r²SCAN gives Ag2GeSTe2 (space group P3m1) a mass per unit volume of 6.997 g/cc, an average nearest-neighbor distance of 2.795 Å, a length of lattice vector a of 3.956 Å, a cell parameter along the c axis of 10.08 Å and an average distance from the Ag site to its 6 nearest neighbors of 2.870 Å.
HSE06 predicts that Rb2Ra2S3 (space group C2/m) has a mass per unit volume of 3.938 g/cc, an average nearest-neighbor distance of 3.218 Å, a length of lattice vector a of 15.86 Å, a lattice parameter b of 4.677 Å, a cell parameter along the c axis of 8.426 Å and a conventional unit cell angle β of 103.9 °.
r²SCAN gives ordered Hf0.5Ti0.5WO4 (space group Cmmm) a mass per unit volume of 8.800 g/cc, an average nearest-neighbor distance of 1.992 Å, a length of lattice vector a of 6.688 Å, a lattice parameter b of 6.903 Å, a cell parameter along the c axis of 5.902 Å and an average distance from the W site to its 6 nearest neighbors of 2.033 Å.
r²SCAN predicts that ordered Cd0.5Zn0.5Se (space group P3m1) has a mass per unit volume of 5.418 g/cc, an average nearest-neighbor distance of 2.527 Å, a length of lattice vector a of 4.152 Å, a cell parameter along the c axis of 20.68 Å and an average distance from the Se site to its 4 nearest neighbors of 2.560 Å.
r²SCAN gives LaTeF (space group P4/nmm) a mass per unit volume of 6.684 g/cc, an average nearest-neighbor distance of 2.843 Å, a length of lattice vector a of 4.324 Å, a cell parameter along the c axis of 7.587 Å and a smallest separation between any lanthanum atom and another atom of 2.626 Å.
r²SCAN gives ZrSc5C3 (space group Cm) a mass per unit volume of 3.697 g/cc, an average nearest-neighbor distance of 2.266 Å, a length of lattice vector a of 5.774 Å, a lattice parameter b of 9.998 Å, a cell parameter along the c axis of 5.808 Å and a conventional unit cell angle β of 109.4 °.
r²SCAN predicts that GaIn3N3As (space group P3m1) has a mass per unit volume of 6.452 g/cc, an average nearest-neighbor distance of 2.148 Å, a length of lattice vector a of 3.601 Å, a cell parameter along the c axis of 12.17 Å and an average distance from the In site to its first coordination shell of 2.177 Å.
r²SCAN predicts that ordered PbS0.25Te0.75 (space group R3m) has a mass per unit volume of 6.041 g/cc, an average nearest-neighbor distance of 2.960 Å, a length of lattice vector a of 4.342 Å, a cell parameter along the c axis of 62.80 Å and an average distance from the Pb site to its 4 nearest neighbors of 3.138 Å.